Calculated properties

## clean Cu(111), reaction Si(OH)(OtBu)3 → C12H27O4Si* + H* (by O-H scission; Si(OH)(OtBu)3 = tris(tert-butoxy)(hydroxy)silane) at a full inhibitor layer of butanethiol (bound by BuSH → C4H9S* + ½ H2; 6.1 per nm²), less one molecule per cell,, 1.48 nm² periodic slab, gas held at 10 Pa
transition-state theory on r2SCAN+rVV10 results
remark: not checked against measurements; a surface atom is drawn up, over an unknown barrier; from a constrained structure, not a true saddle; the final products' energy is unknown; the inhibitors move aside, over an unknown barrier; with estimated vibrations
log10 of the net rate per site in s⁻¹ at 150 °C, ignoring competing reactions: -37.0
log10 of the net rate per site in s⁻¹ at 250 °C, ignoring competing reactions: -30.3
log10 of the net rate per site in s⁻¹ at 350 °C, ignoring competing reactions: -25.7

## amorphous HfO2 with 6.7 OH per nm², reaction Hf(NO3)4 → Hf(NO3)3* + NO3* at a full inhibitor layer of (dimethylamino)trimethylsilane (bound by SiMe3(NMe2) + H* → SiC3H9* + C2H7N; 2.5 per nm²), less one molecule per cell,, 1.19 nm² cell, gas at 10 Pa
transition-state theory on ωB97M-V//r2SCAN+rVV10 results
remark: not checked against measurements; one patch of a glass that a learned potential made; the product can fall back, so it assumes a further step that takes 1 s; with estimated vibrations
log10 of the net rate per site in s⁻¹ at 150 °C, ignoring competing reactions: 0.9
log10 of the net rate per site in s⁻¹ at 250 °C, ignoring competing reactions: 1.1
log10 of the net rate per site in s⁻¹ at 350 °C, ignoring competing reactions: 1.2